Computed values

| Compound | Space group | Case | Functional | Remark | Result |
|---|---|---|---|---|---|
| orthorhombic ordered Si0.5Sn0.5O2 | Cmmm, no. 65 | - | HISS | - | calculated band gap Eg 5.42 eV |
| HfWTiN3 | P-3m1 | - | HSEsol | - | calculated band gap Eg 0.00 eV |
| monoclinic BaPb2V6O18 | C2, no. 5 | - | vdW-DF2 | doubtful: it includes the strain energy of another functional's geometry | alloy formation enthalpy from the C222 parent compounds BaV2O6 and PbV2O6 -1.576 meV/atom |
| ScZrP | P4/nmm | on the lattice of ScTiP | r²SCAN | - | electronic DOS in a window of about ±0.2 eV centered on the Fermi energy 0.727 states/eV per atom; direction-averaged ωp 3.832 eV; ωp (basal plane) 4.199 eV; free-carrier plasma energy in the c direction 2.965 eV; direction-averaged ρλ 12.71 10⁻¹⁶ Ω m²; basal-plane resistivity scaling figure of merit (ρ0λ) 10.84 10⁻¹⁶ Ω m² |
| TiAu2Ga | Fm-3m | - | PBEsol | - | theoretical density 13.06 g/cc; nearest-neighbor distance averaged over all atoms 2.764 Å; lattice parameter a 6.383 Å; mean distance between the gallium site and the 8 closest atoms 2.764 Å |
| cubic stannic fluoride (SnF4) | I-43m, no. 217 | - | RS-DDH | - | calculated min. direct gap 7.571 eV |
| trigonal SrRuIrSe6 | P312, no. 149 | - | PET-OMat-S (machine-learned potential) | - | enthalpy of formation -0.47 eV atom⁻¹ |
| Ta3Mo5 | Cmmm | - | r2SCAN+SOC | - | electronic DOS in a window of about ±0.2 eV centered on the Fermi energy 0.486 states/eV per atom |
| rhombohedral SrMg2Zn2Ga2 | R-3m, no. 166 | - | PET-OMat-S (machine-learned potential) | - | elastic stiffness c44 28.30 GPa; Poisson's ratio from the Hill-averaged bulk and shear moduli 0.207; isotropic aggregate VP 4.402 km s⁻¹; transverse elastic wave velocity in the polycrystal 2.675 km s⁻¹; θD^el 315.6 K |
| monoclinic La6As2SbBi3 | C2/m, no. 12 | - | r2SCAN+SOC | - | electronic DOS in a window of about ±0.4 eV centered on the Fermi energy 0.180 states/eV per atom |
| tetragonal ScCuOTe | P4/nmm, no. 129 | - | r²SCAN | - | enthalpy of formation -1.86 eV atom⁻¹ |
| orthorhombic InGaS3 | Cmc2_1, no. 36 | ε_[100] = -3%, uniaxial | r2SCAN+D3(BJ)-ATM | - | atomic volume 22.2 A^3/atom |